hexagonal magnesium boron nitride
functional: a search for surface states (r²SCAN)
semilocal-DFT surface bandgap: 1.57 eV

LuAlO3 (Pnma)
functional: a search for surface states (r²SCAN)
remark: may differ on a face or cut of like energy
semilocal-DFT surface bandgap: 3.95 eV

CdGa4As4S (R3m, rhombohedral)
functional: a search for surface states (r²SCAN+rVV10)
remark: may differ on a face or cut of like energy
semilocal-DFT surface bandgap: 0.88 eV

AgCdGaTe3 (Cm, monoclinic)
functional: a search for surface states (r²SCAN+rVV10)
remark: a narrow gap among heavy atoms, without spin-orbit coupling
semilocal-DFT surface bandgap: 0.30 eV